Simulation summary

crystal	space group	theory	average volume per atom [A^3/atom]
Kr	Fm-3m	PET-OMAD-S+D3(BJ) (machine-learned potential)	138.4
SnFeH	Pmma	DFT (PBEsol)	11.5
Nb5Mo	Cmmm	DFT (PBEsol)	17.1
Sc4AgGa2In	R-3m	DFT (PBEsol)	19.5